We ran LDA on NiAs-type ScTe ((112̄0) biaxial strain, ε = +1%) and found that its lowest optical phonon at the zone centre (negative if imaginary) is 121.7 cm⁻¹.
When Zn₃Sn₃Te₅Se (No. 8) is calculated with HSE06, the calculated smallest direct gap is 0.826 eV and the hole mass (harmonic mean over directions) is 0.213 m_e.